Simulation summary

Task: estimate the r2SCAN+rVV10 with HSE06 band edges result for an antimony vacancy (VSb) in ScSbSe₃ [R3m] (remark: further charges may be stable).
Answer: transition level above valence band (0/-1) 0.01 eV, transition level below conduction band (0/-1) 1.23 eV, transition level above valence band (-1/-2) 0.04 eV, transition level below conduction band (-1/-2) 1.20 eV, transition level above valence band (-2/-3) 0.09 eV and transition level below conduction band (-2/-3) 1.15 eV

Task: estimate the r2SCAN with HSE06 band edges result for a europium-on-calcium substitution (EuCa) in diopside-type CaMgGe₂O₆ (at the allowed chemical potentials that minimize its formation energy).
Answer: formation energy with Fermi level in mid gap -0.57 eV

Task: estimate the r²SCAN result for a (110)-oriented C15 LuFe₂ surface [Fd3̄m] (terminated by half a plane of Fe, with LuFe beneath).
Answer: work function 3.62 eV

Task: estimate the r²SCAN result for a (111)-oriented BaZn₂Si₂O₇ surface [Cmcm] (Ba-terminated, with 2 O beneath).
Answer: theoretical gap at face 3.89 eV

Q: What does r²SCAN give for a (0001)-oriented Ta₁₀Ga₆C surface [P3̄1m] (terminated by 2 Ta, with Ta₃Ga₃ beneath)?
A: The work function is 3.33 eV.

Task: estimate the r²SCAN result for the dilute limit of Ga doping in Sr₃Al₂Ge₂ [Immm] (remark: it replaces Ge).
Answer: heat of solution at saturation -0.02 eV and change of volume 6.0 Å³ per solute atom

Q: What does r²SCAN give for a (100)-oriented CdZnSi₂As₄ surface [I4̄] (As-terminated, with As and CdZnSi₂ beneath)?
A: The surface energy is 0.77 J/m2.

Task: estimate the r2SCAN+rVV10 result for a self-trapped electron in Al2Se3 [Cc] (remark: no self-trapped carrier was found).
Answer: trapping energy 0.00 eV

Q: What does r2SCAN with HSE06 band edges give for Mg on Cu's site in AgCuGa2Se4 [I-4]?
A: The transition level above valence band (+1/0) is 1.30 eV and the transition level below conduction band (+1/0) is 0.01 eV.

Task: estimate the r²SCAN result for Y₃GaS₆ [Cmc2₁].
Answer: volume 22.9 Å³/atom

Q: What does r²SCAN give for the (11-1) surface of TiNbO4 [Cm] (ending in 3 O over Nb)?
A: The work function is 4.65 eV.

Task: estimate the r²SCAN result for a (010)-oriented Ca₅Si₄ surface [C2/m] (Ca₅Si₄-terminated, with Ca₅Si₄ beneath).
Answer: outer atoms move out from slab middle (Si) -0.16 Å

Task: estimate the r2SCAN+rVV10 with HSE06 band edges result for hydrogen in an interstitial position (Hᵢ) in wurtzite CdSe (at the allowed chemical potentials that minimize its formation energy) (remark: further charges may be stable).
Answer: formation energy with Fermi level at valence band top (charge +1) 0.68 eV and formation energy with Fermi level at valence band top (charge -1) 3.74 eV

Q: What does HSE06 give for a fluorine-on-selenium substitution (FSe) in Rb₂CuTaSe₄ [Fddd]?
A: The transition level above valence band (+1/0) is 1.82 eV, the transition level below conduction band (+1/0) is 1.08 eV, the transition level above valence band (0/-1) is 2.64 eV and the transition level below conduction band (0/-1) is 0.26 eV.

Task: estimate the HSE06 result for a (110)-oriented La₂CuO₄ surface [Cmce] (La-terminated, with O beneath, from the bulk band edges).
Answer: ionization energy 3.71 eV

Q: What does r²SCAN give for a (111)-oriented Ba₂Ru₃O₉ surface [I23] (terminated by 3 O, with Ru₃O₆ beneath and, on the other side, BaO₃-terminated, with 3 O beneath)?
A: The mean surface energy is 1.00 J/m² and the mean tensile surface stress averaged over directions is 0.1 N/m.

Task: estimate the r²SCAN result for a neutral Bi vacancy in BiOSe [I4/mmm] (Bi-rich).
Answer: defect formation energy 2.56 eV

Q: What does r2SCAN+rVV10 with HSE06 band edges give for a lead-on-bismuth substitution (PbBi) in Bi₄In₂S₉ [P3̄c1] (4d (1/3, 2/3, z) with z = 0.02, growth limit where the defect's ΔHf is lowest)?
A: The formation energy with Fermi level at valence band top (charge 0) is 0.72 eV and the formation energy with Fermi level at valence band top (charge -1) is 0.72 eV.

Q: What does r²SCAN give for a randomly substituted solid solution of Ti₃.₇₅Zr₁.₂₅Si₃ [P6₃/mcm]?
A: The volume is 16.4 Å³/atom.

Task: estimate the r²SCAN result for the molybdenum–carbon complex (MoW–CS) in 2H-WS₂.
Answer: binding energy (positive if they attract) (C_S(0) + Mo_W(0) → C_S–Mo_W(0)) -0.03 eV, binding energy (positive if they attract) (C_S(-1) + Mo_W(0) → C_S–Mo_W(-1)) -0.05 eV and binding energy (positive if they attract) (C_S(-2) + Mo_W(0) → C_S–Mo_W(-2)) -0.07 eV

Task: estimate the HSE06 result for a magnesium-on-copper substitution (MgCu) in Cu₂MoS₄ [P4̄2m] (remark: further charges may be stable).
Answer: transition level above valence band (+1/0) 1.04 eV and transition level below conduction band (+1/0) 0.79 eV

Q: What does r2SCAN with HSE06 band edges give for cubic Mg₃P₂?
A: The p type limit above valence band is 0.79 eV and the n type limit below conduction band is -0.73 eV.

Q: What does r2SCAN+rVV10 give for a (0001)-oriented La₃ZrSb₅ surface [P6₃/mcm] (terminated by half a plane of ZrSb₂, with La₃Sb₃ beneath)?
A: The work function is 3.68 eV.

Q: What does r²SCAN give for a (011̄8)-oriented Rb₂SrCr₂O₈ surface [R3̄m] (terminated by 2 O, with RbO beneath, from the bulk band edges)?
A: The electron affinity is 3.36 eV.

Q: What does r2SCAN+rVV10 give for a random alloy of PbTe0.257S0.743 [Fm-3m]?
A: The volume is 28.3 Å³/atom.

Q: What does r2SCAN with HSE06 band edges give for Ag vacancy in Ag2SeO3 [P21/c] (site 4e at 0.22 0.75 0.1, in equilibrium with the phases into which the crystal would decompose) (remark: further charges may be stable)?
A: The formation energy with Fermi level in mid gap is 0.19 eV.

Q: What does r2SCAN+rVV10 with HSE06 band edges give for a sulfur-on-selenium substitution (SSe) in AgScP₂Se₆ [P3̄1c] (at the allowed chemical potentials that minimize its formation energy) (remark: further charges may be stable)?
A: The formation energy with Fermi level in mid gap is 0.04 eV.

Q: What does r2SCAN with HSE06 band edges give for antisite sulfur on the indium sublattice (SIn) in Ag₂InBS₄ [I4̄] (remark: further charges may be stable)?
A: The transition level above valence band (0/-1) is 0.73 eV, the transition level below conduction band (0/-1) is 1.42 eV, the transition level above valence band (-1/-3) is 1.66 eV and the transition level below conduction band (-1/-3) is 0.49 eV.

Q: What does HSE06 give for Nb vacancy in KNbS2 [P63/mmc] (remark: further charges may be stable)?
A: The transition level above valence band (0/-1) is 0.23 eV, the transition level below conduction band (0/-1) is 1.06 eV, the transition level above valence band (-1/-2) is 0.90 eV and the transition level below conduction band (-1/-2) is 0.38 eV.

Q: What does HSE06 give for a randomly substituted solid solution of BaNb₀.₅Mo₀.₅O₃ [Pm3̄m]?
A: The theoretical band gap is 0.49 eV.

Task: estimate the HSE06 result for the hydrogen–zinc complex (Hᵢ–Zn_Ga) in GaP (remark: shallow levels aren't counted).
Answer: highest stable charge 0 e and lowest stable charge -2 e

Q: What does r²SCAN give for a (001)-oriented Sr₂CaMoO₆ surface [P2₁/c] (O-terminated, with 2 Sr beneath, from the bulk band edges)?
A: The electron affinity is 2.04 eV.